Computed values

With rVV10, we obtain for FeC4O4 (Ibam) (on the lattice of RuC4O4) a lowest optical phonon at the zone centre (negative if imaginary) of 23.70 cm⁻¹.